Within r2SCAN+rVV10, the short-circuited TaN(111)/Pca2_1-Hf0.5Zr0.5O2(001)/TaN(111) heterostructure with each electrode terminated by its Ta plane (8 cation planes thick, ordered alloy, rock-salt TaN strained to fit the film, abrupt single-domain model, polarization counted from cubic fluorite, with 1/2 O added and 1/2 H added for each outermost cation at its top interface, polarized toward the top interface) (remark: not checked against measurements; an electrode reconstructed; an electrode reconstructed in the reference capacitor; includes any change in the interface's reconstruction) is found to have an energy change from the stoichiometric interface (relative to O2 and H2 at 0 K, uncorrected) of -5.43 eV per OH added.

Within PBEsol with a finer k-mesh on r2SCAN+rVV10 geometries, a shorted capacitor of polar (Pca21) Hf0.5Zr0.5O2 (111) between Ir(111) electrodes (6 cation planes thick, ordered alloy, fcc Ir strained to fit the film, abrupt single-domain model, polarization counted from cubic fluorite, with 1/2 O added and 1/2 H added for each outermost cation at its top interface, polarized away from the top interface) (remark: not checked against measurements; includes any change in the interface's reconstruction) is found to have an energy change from the stoichiometric interface (relative to O2 and H2 at 0 K, uncorrected) of -2.25 eV per OH added.